Computed values

thortveitite (scandium disilicate) in C2/m, (110)-oriented surface by r2SCAN → adsorption energy of H2O -1.18 eV
Y4Zr3O12 in P-1, (111) surface by r2SCAN (remark: with the H2O split) → adsorption energy of H2O -1.47 eV
La2Si3O9 in P63/m, (10-10) surface by r2SCAN (remark: with the H2O split) → adsorption energy of H2O -1.53 eV
(100) calcium pyrovanadate surface in P-1 by r2SCAN → adsorption energy of H2O -0.98 eV
tetragonal LaVO4 in I41/amd, (100) surface by r2SCAN → adsorption energy of H2O -0.74 eV
(11-1) Ba6La2In4O15 surface in Cc by r2SCAN (remark: with the H2O split) → adsorption energy of H2O -2.63 eV
(110) Ba2Sb2O7 surface in Imma by r2SCAN (remark: with the H2O split) → adsorption energy of H2O -2.26 eV
(001) scheelite-type barium tungstate surface in I4_1/a by r2SCAN → adsorption energy of H2O -0.69 eV